| Crystal | Space group | System | Method | Remark | Result |
|---|---|---|---|---|---|
| MnCuZn6 | P4/mmm | -1% equibiaxial strain in (001) | r²SCAN | - | strain normal to the (001) plane 1.840 % |
| Hf3TiCN3 | Amm2 | - | HISS+SOC | - | density of states within about 0.2 eV of the Fermi level 0.252 states/eV per atom |
| Ti2MoPt | Fm-3m | - | PBEsol | - | elastic constant C44 82.21 GPa; Poisson's ratio (Hill average) 0.302; longitudinal speed of sound in a polycrystal 5.646 km/s; transverse speed of sound in a polycrystal 3.007 km/s; elastic Debye temperature 405.9 K |
| Cd3Sc3Sb3SeS2 | Cm | - | LDA | doubtful | hole mass (harmonic mean over directions) 1.147 m_e |
| HfTeSe | C2/m | at 4 GPa | r²SCAN+D3(BJ) | - | longest distance from Te to its first shell of neighbours 2.852 Å; change in volume -9.876 % |
| BaAg2Zn | R-3m | - | rev-vdW-DF2 | - | volume 25.9 Å³/atom |
| Ta2Nb3Mn | R-3m | - | r²SCAN+rVV10 | - | volume 17.1 Å³/atom |
| Ag5Al | P4/mmm | uniaxial ε_[100] = +1.5%, ε⊥ = 0 | v2-sregTM | - | computed band gap 0.00 eV |